compound	system	method	remark	energy relative to F on the surface [eV]
atomic fluorine occupying a subsurface interstice of the stepped Mo(321) facet	the most weakly bound atom of an adsorbed layer of 5.4 F atoms/nm² (3 per cell), with the others left on the surface, most stable site up to 2.15 Å deep	BEEF-vdW on rescaled rev-vdW-DF2 geometries	the same calculation in rev-vdW-DF2 missed its lab check on pure metals	5.44
subsurface interstitial F under the Ru(0001) surface	the most weakly bound atom of an adsorbed layer of 10.5 F atoms/nm² (6 per cell), with the others left on the surface, most stable site 2.15 to 4.3 Å deep	r2SCAN+rVV10 on rescaled rev-vdW-DF2 geometries	the same calculation in rev-vdW-DF2 missed its lab check on pure metals	5.79
subsurface F interstitial at the Al-terminated θ-CuAl$_2$(001) surface	the most weakly bound atom of an adsorbed layer of 5.5 F atoms/nm² (4 per cell), with the others left on the surface, most stable site up to 2.15 Å deep	rev-vdW-DF2	this method missed its lab check on pure metals	1.24
subsurface F interstitial at the Si-terminated CoSi$_2$(111) surface	the most weakly bound atom of an adsorbed layer of 4.0 F atoms/nm² (2 per cell), with the others left on the surface, most stable site up to 2.58 Å deep	rev-vdW-DF2	this method missed its lab check on pure metals; the thin clean slab is slightly more stable with its upper planes slid; metastable, as a structure with a displaced host atom lies lower	3.48